At the r2SCAN+rVV10 level, an isolated Cu adatom on a pseudomorphic Ag monolayer on W(110) (remark: the clean slab's structure differs between functionals; the added element's arrangement is assumed) shows a nearest-neighbor Ag distance at the lowest-energy site of 2.50 angstrom, an adsorption height at the most stable site, measured from the clean surface's topmost atom of 1.76 angstrom, a Bader charge in the ground-state adsorption site of 0.04 e and an abs(ms) of the adatom from Hirshfeld partitioning, lowest-energy adsorption site of 0.00 μ_B.
According to r2SCAN+rVV10, a single O adatom on the Ag(111) surface has an adatom–Ag bond length (shortest) at the lowest-barrier diffusion transition state of 2.08 angstrom, a transition-state height above the clean surface's topmost atom, for the lowest-barrier hop of 1.22 angstrom, a q_Bader at the saddle point of the easiest hop of -0.94 e and a magnitude of the adatom's Hirshfeld spin moment at the transition state of the lowest-barrier hop of 0.00 μ_B.